formula & space group & case & functional & remark & result \\
\hline
ordered AlSb$_{0.5}$As$_{0.5}$ & P$\bar{4}$m2, No. 115 & substitutional Cl impurity at the As site (Cl$_{As}$), ordered alloy & r2SCAN+rVV10 & - & Bader charge on Cl for defect charge state q = +2 -0.91 e; Bader charge on Cl for defect charge state q = 0 -0.96 e \\
one Y atom on free-standing monolayer 1H-MoS2 with O in place of both S atoms of one column & - & - & RPBE on r2SCAN+rVV10 geometries & the same calculation in r2SCAN+rVV10 missed its lab check & energy change from an adatom on the pristine sheet to the most stable site -1.17 eV \\
CSi & P6$_{3}$mc, No. 186 & wurtzite, (0001)[2$\bar{1}$$\bar{1}$0] shear, all other stress components relaxed & DFT-r2SCAN & - & deformation energy (21% strain in shear) 220.4 meV/atom; deformation energy (24.5% strain in shear) 292.6 meV/atom; deformation energy (28% strain in shear) 371.0 meV/atom; deformation energy (31.5% strain in shear) 453.8 meV/atom; deformation energy (35% strain in shear) 537.8 meV/atom; deformation energy (38.5% strain in shear) 619.6 meV/atom \\
In-Ga-O in the amorphous phase (In:Ga at. ratio 2:1) & - & O atom (bonded to 4 In at 2.15 to 2.34 Å), melt-quench model no. 7, without defects & HSE06 on r2SCAN geometries & such values missed their lab check; a learned potential made the glass & C_Q(¹⁷O) 1.70 MHz \\
rhombohedral BaO$_{3}$Ti & R3m, No. 160 & substitutional Rh impurity at the Ba site (Rh$_{Ba}$) & DFT-r2SCAN & - & nearest-neighbor Rh-O distance (charge state -1) 2.06 Å; off-centre displacement of the Rh atom at charge -1 1.60 Å \\
Ga-Zn-O in the amorphous phase (Ga:Zn at. ratio 1:2) & - & Ga atom (neighbours O at 1.83, 1.84, 2.00 and 2.18 Å; H at 1.63 Å; nearest metal Ga at 2.93 Å; 1.63 Å from the defect) at an O vacancy holding two H (charge 0; as two H on metals; the missing O was bonded to 2 Ga and 1 Zn; nearest metals Zn at 1.7 Å, Ga at 2.3 Å, Ga at 2.3 Å, Zn at 3.4 Å and Ga at 3.4 Å) & DFT-r2SCAN & such values missed their lab check; a learned potential made the glass & nuclear quadrupole coupling constant C_Q of ⁷¹Ga 20.1 MHz; asymmetry parameter η of the electric field gradient tensor 0.82 \\
β-N$_{4}$Si$_{3}$ & P6$_{3}$/m, No. 176 & pair made of a substitutional Mg impurity at the Si site and a H interstitial defect (Mg$_{Si}$–H$_{i}$), spin magnetic moments of 1 and 0 μB in charge states -2 and -3, respectively & HISS & one charge is never the lowest (negative U); it has rearranged away from the named sites; the pair isn't bound at some charges; such values missed their lab check & Franck–Condon relaxation energy in charge state -2 after a vertical transition from charge state -3 2.32 eV; Franck–Condon relaxation energy in charge state -3 after a vertical transition from charge state -2 1.90 eV \\
hexagonal La2O3 & P-3m1 & Ni on La's site, charge 0, spin 3/2, about C3v symmetry, nucleus: Ni with 4 O at 1.86 to 1.94 Å, part of the defect and with the most spin & r2SCAN on HSE06 geometries & - & local spin population from Voronoi analysis 1.960 electrons \\
clean InAs(001)-β2(2×4) & - & reaction Ga(CH3)3(g) → Ga(CH3)2* + CH3* (dissociative adsorption) at the two atoms of one dimer (bare As and bare As), at a top dimer, A$_{cell}$ = 2.96 nm² & RPBE//r2SCAN+rVV10 & r2SCAN+rVV10 missed its lab check on barriers & energy barrier measured from the adsorbed state 1.23 eV; ΔE$_{TS}$ with reactants at infinite separation as reference 1.40 eV; energy barrier of the reverse step 1.73 eV; energetic span δE, max(E$_{j}$ − E$_{i}$) with state j after state i 1.40 eV \\
initially bare amorphous InGaZnO$_{4}$ surface at an adsorbed HCl coverage of 3.4 nm⁻² & - & 1.16 nm² surface cell & r2SCAN+rVV10 & a rebuilt layer, which a real surface needn't reach; one patch of a glass that a learned potential made & highest occupied state of the slab's upper half relative to the vacuum level -7.13 eV; lowest unoccupied state in the upper half of the slab, referenced to the vacuum level -4.95 eV \\
fifth transition state in the aqueous cleavage of the Hf-N bond of Hf(NH2)3-NHHf(NH2)3 (a cluster model of a nitrogen-rich nitride of Hf) by HF2⁻ & - & 3 further explicit waters, etchant at 1 mol/L, a path on which the metal first binds the new group; at this point: Hf-N breaks & B3LYP-D4/C-PCM & - & d(Hf–N) for the bond to the leaving group 3.071 Å; magnitude of the unstable-mode frequency 90 1/cm \\
adsorbed Ni(CH$_{2}$CHCH$_{2}$)$_{2}$ on Si-terminated NiSi$_{2}$(111) carrying 7.8 pre-adsorbed Cl per nm² & - & surface cell area 1.15 nm² & optB88-vdW//rev-vdW-DF2 & a rough estimate, and no saddle; the path's top lies elsewhere & E$_{barrier}$ for adlayer penetration, from the gas phase 1.66 eV \\